We ran PBEsol+DMFT on Fe4CoNi3B4 (space group Amm2) and found that its largest long-lived d-shell local moment in the paramagnetic state is 1.163 μB and its instantaneous d-shell moment (maximum over sites) is 2.039 μB.
When a Fe-on-Cr substitution in VCr2AlB4 (space group Pmmm) (1 of 8 replaced) is calculated with PBEsol+DMFT, the largest long-lived d-shell local moment in the paramagnetic state is 0.323 μB and the instantaneous d-shell moment (maximum over sites) is 1.883 μB.
When the neutral Br vacancy (site 2 of 2) in CsCuBr3 (space group I4/mmm) (30-site supercell) is calculated with PBEsol+DMFT, the largest long-lived d-shell local moment in the paramagnetic state is 0.049 μB and the instantaneous d-shell moment (maximum over sites) is 0.358 μB.
When a W-on-Ti substitution (site 2 of 2) in Ti3CrN4 (space group Pmmm) (1 of 12 replaced) is calculated with PBEsol+DMFT, the largest long-lived d-shell local moment in the paramagnetic state is 2.446 μB and the instantaneous d-shell moment (maximum over sites) is 2.786 μB.
We ran PBEsol+DMFT on a Se-on-B substitution in CrB-type NiB (1 of 12 replaced) and found that its largest long-lived d-shell local moment in the paramagnetic state is 0.060 μB and its instantaneous d-shell moment (maximum over sites) is 1.060 μB.
When Mg3VO4 (space group Cmmm) is calculated with PBEsol+DMFT, the largest long-lived d-shell local moment in the paramagnetic state is 2.908 μB and the instantaneous d-shell moment (maximum over sites) is 2.984 μB.
When VSnS2Se2 (space group P-3m1) is calculated with PBEsol+DMFT, the largest long-lived d-shell local moment in the paramagnetic state is 0.823 μB and the instantaneous d-shell moment (maximum over sites) is 1.956 μB.
When Hg substituting for Na (7-fold site) in Na3VF6 (space group P21/c) (8.33% Hg) is calculated with PBEsol+DMFT, the largest long-lived d-shell local moment in the paramagnetic state is 1.960 μB and the instantaneous d-shell moment (maximum over sites) is 2.096 μB.
We ran PBEsol+DMFT on a Ru-on-Ga substitution in GaSb-I (1 of 16 replaced) and found that its largest long-lived d-shell local moment in the paramagnetic state is 0.327 μB and its instantaneous d-shell moment (maximum over sites) is 1.426 μB.
We ran PBEsol+DMFT on ordered CsFe2Sb0.5P1.5 (space group Amm2) and found that its largest long-lived d-shell local moment in the paramagnetic state is 0.476 μB, its instantaneous d-shell moment (maximum over sites) is 1.779 μB and its m*/m_band is 1.585.
When the (110) surface of RuCo2Al (space group Fm-3m) (6.1 Å film) is calculated with PBEsol+DMFT, the largest long-lived d-shell local moment in the paramagnetic state is 1.011 μB, the instantaneous d-shell moment (maximum over sites) is 1.633 μB and the m*/m_band is 2.391.
When Mn4Al3GaGe4 (space group I4mm) is calculated with PBEsol+DMFT, the largest long-lived d-shell local moment in the paramagnetic state is 2.138 μB and the instantaneous d-shell moment (maximum over sites) is 2.703 μB.
We ran PBEsol+DMFT on a (0001) slab of Fe4Co (space group P-3m1) (film 19.2 angstroms in thickness) and found that its largest long-lived d-shell local moment in the paramagnetic state is 0.801 μB, its instantaneous d-shell moment (maximum over sites) is 2.049 μB and its m*/m_band is 1.703.
When TaCo6Al (space group P-6m2) is calculated with PBEsol+DMFT, the largest long-lived d-shell local moment in the paramagnetic state is 0.394 μB and the instantaneous d-shell moment (maximum over sites) is 1.476 μB.
When NdRu2P2 (space group I4/mmm) is calculated with PBEsol+DMFT (remark: not the ground state), the largest long-lived d-shell local moment in the paramagnetic state is 0.053 μB, the instantaneous d-shell moment (maximum over sites) is 1.446 μB and the m*/m_band is 1.069.
When CoPt3Ni3 (space group Imm2) is calculated with PBEsol+DMFT, the largest long-lived d-shell local moment in the paramagnetic state is 1.389 μB, the instantaneous d-shell moment (maximum over sites) is 1.829 μB and the m*/m_band is 2.352.
When a (001) slab of CoSe2 (space group Fd-3m) (film 7.2 angstroms in thickness) is calculated with PBEsol+DMFT, the largest long-lived d-shell local moment in the paramagnetic state is 0.251 μB, the instantaneous d-shell moment (maximum over sites) is 1.449 μB and the m*/m_band is 1.268.
When the neutral Y vacancy in YFe3Ni2 (space group P6/mmm) (36-site supercell) is calculated with PBEsol+DMFT, the largest long-lived d-shell local moment in the paramagnetic state is 2.138 μB and the instantaneous d-shell moment (maximum over sites) is 2.535 μB.
We ran PBEsol+DMFT on a (100) slab of ErFe2B2 (space group I4/mmm) (film 3.6 angstroms in thickness) and found that its largest long-lived d-shell local moment in the paramagnetic state is 1.502 μB, its instantaneous d-shell moment (maximum over sites) is 2.188 μB and its m*/m_band is 3.346.
When perovskite CrMn2SbO6 is calculated with PBEsol+DMFT (remark: not the ground state), the largest long-lived d-shell local moment in the paramagnetic state is 4.858 μB and the instantaneous d-shell moment (maximum over sites) is 4.872 μB.
When TaNb2WS8 (space group Pmm2) is calculated with PBEsol+DMFT, the largest long-lived d-shell local moment in the paramagnetic state is 0.233 μB, the instantaneous d-shell moment (maximum over sites) is 1.694 μB and the m*/m_band is 1.082.
We ran PBEsol+DMFT on AgSnCrSe3 (space group Cmcm) and found that its largest long-lived d-shell local moment in the paramagnetic state is 3.330 μB and its instantaneous d-shell moment (maximum over sites) is 3.538 μB.
We ran PBEsol+DMFT on a (110) slab of Rb2NaRuF6 (space group Fm-3m) (film 6.0 angstroms in thickness) and found that its largest long-lived d-shell local moment in the paramagnetic state is 0.956 μB and its instantaneous d-shell moment (maximum over sites) is 1.224 μB.
When Si substituting for Ga (site 1 of 2) in MnGa2S2Se2 (space group C2) (1 in 10) is calculated with PBEsol+DMFT, the largest long-lived d-shell local moment in the paramagnetic state is 4.776 μB and the instantaneous d-shell moment (maximum over sites) is 4.800 μB.
We ran PBEsol+DMFT on Mo4CoGaSe7S (space group R3m) and found that its largest long-lived d-shell local moment in the paramagnetic state is 1.596 μB and its instantaneous d-shell moment (maximum over sites) is 1.864 μB.
When NbVIr2 (space group P4/mmm) is calculated with PBEsol+DMFT, the largest long-lived d-shell local moment in the paramagnetic state is 0.469 μB, the instantaneous d-shell moment (maximum over sites) is 1.925 μB and the m*/m_band is 1.266.
We ran PBEsol+DMFT on FeAsSb (space group P2/m) and found that its largest long-lived d-shell local moment in the paramagnetic state is 0.678 μB, its instantaneous d-shell moment (maximum over sites) is 1.769 μB and its m*/m_band is 1.806.
When the neutral O vacancy (next to 2 Cr and 1 Mn) in MnCr2TeO8 (space group Cmmm) (24-site supercell) is calculated with PBEsol+DMFT (remark: not the ground state), the largest long-lived d-shell local moment in the paramagnetic state is 3.622 μB and the instantaneous d-shell moment (maximum over sites) is 3.745 μB.
We ran PBEsol+DMFT on Fe3Ir (space group Pmmn) and found that its largest long-lived d-shell local moment in the paramagnetic state is 0.529 μB, its instantaneous d-shell moment (maximum over sites) is 1.927 μB and its m*/m_band is 1.602.
We ran PBEsol+DMFT on CsCl-type RhIn (space group Pm-3m) and found that its largest long-lived d-shell local moment in the paramagnetic state is 0.082 μB and its instantaneous d-shell moment (maximum over sites) is 1.142 μB.
When CaPdPtGe2 (space group I-4m2) is calculated with PBEsol+DMFT, the largest long-lived d-shell local moment in the paramagnetic state is 0.022 μB and the instantaneous d-shell moment (maximum over sites) is 0.702 μB.
We ran PBEsol+DMFT on a (001) slab of MnSb2 (space group Pa-3) (film 9.7 angstroms in thickness) and found that its largest long-lived d-shell local moment in the paramagnetic state is 2.835 μB and its instantaneous d-shell moment (maximum over sites) is 3.131 μB.